First-principles data

| formula | space group | functional | result |
|---|---|---|---|
| Ni$_{2}$CuSb | Fm$\bar{3}$m, #225 | DFT (r2SCAN) | nearest neighbours (Ni–Cu) 2.57 Å; nearest neighbours (Ni–Sb) 2.57 Å |
| HfCrB$_{2}$ | Amm2, #38 | DFT (r2SCAN) | nearest neighbours (B–B) 1.78 Å; nearest neighbours (Cr–B) 2.18 Å; nearest neighbours (Hf–B) 2.41 Å |
| Pu$_{2}$Cl$_{2}$F$_{3}$ | C2/m, #12 | r2SCAN+U | nearest neighbours (Pu–F) 2.42 Å; nearest neighbours (Pu–Cl) 2.93 Å |
| FrIn(SeO$_{4}$)$_{2}$ | P$\bar{3}$, #147 | DFT (r2SCAN) | nearest neighbours (Se–O) 1.62 Å; nearest neighbours (In–O) 2.15 Å; nearest neighbours (Fr–O) 3.23 Å |